DFT results

According to MACE-MPA-0 (machine-learned potential), Ru3Co2Al5 (No. 166) has a heat of formation of -0.65 eV/atom.
At the r2SCAN-L level, TaW5Mo4 (No. 123) (remark: doubtful: it includes the strain energy of another functional's geometry) shows a heat of formation of -0.04 eV/atom.
According to BEEF-vdW, Y3Ru4Sb (R-3m) has a heat of formation of -0.37 eV/atom.
According to SCAN+rVV10, PbSn2CdS4 (P2/m) (remark: doubtful: it includes the strain energy of another functional's geometry) has a heat of formation of -0.52 eV/atom.
According to DFT-LDA, ordered Ta0.5Nb0.5W0.5Mo0.5 (No. 216) has a heat of formation of -0.12 eV/atom.
At the MACE-MPA-0 (machine-learned potential) level, Hf3PdCu2Zn3 (No. 189) shows a heat of formation of -0.31 eV/atom.
According to r2SCAN meta-GGA, HfTi7N8O4 (Imm2) has a heat of formation of -2.20 eV/atom.
At the PET-OMAD-S+D3(BJ) (machine-learned potential) level, In4Sb2Se9 (No. 8) shows a heat of formation of -0.41 eV/atom.